Computed values

At the PET-MAD-S 1.6 (machine-learned potential) level, Ca2Rh3Zn intermetallic (R-3m) shows a bulk modulus of 118 GPa.